| Crystal | Symmetry | System | Functional | Result | experiment |
|---|---|---|---|---|---|
| BaGa2Se4 | P1 | temperature: 300 | DFT (r2SCAN) | c-axis lattice thermal conductivity at 300 K from the Boltzmann transport equation with r2SCAN 0.93 W/(m K) | - |
| ordered ZnTe0.5S0.5 | I-42d | - | DFT (r2SCAN) | G-modulus 30 GPa; Young modulus 78 GPa | - |
| Ta4Ru | I4/m | (110)-oriented surface | DFT (r2SCAN) | γ_surf 2.91 J/m² | - |
| Ti2GeC MAX phase | P63/mmc | - | DFT (r2SCAN) | total magnetic moment per atom 0.00 μ_B/atom | - |
| ordered SnTe0.5S0.5 | Pm | (110)-oriented surface | r2SCAN+rVV10 | γ_surf 0.29 J/m² | - |
| ZrO2 | C2/m | - | hybrid DFT (HSE06) | total magnetic moment per atom 0.00 μ_B/atom | - |
| La2Ni4AlSi3 | P-4m2 | (112)-oriented surface, spin-paired calculation | DFT (r2SCAN) | WF 3.51 eV | - |
| NiAs-type MgSe | P63/mmc | - | r2SCAN+rVV10 | D_calc 4.21 g/cc; formation energy with respect to competing phases 13 meV atom⁻¹; cohesive energy (E_coh) 3.72 eV atom⁻¹ | MgSe (phase not stated): density 4.21 g/cm³, cohesive energy 662 kJ/mol (heats of formation) |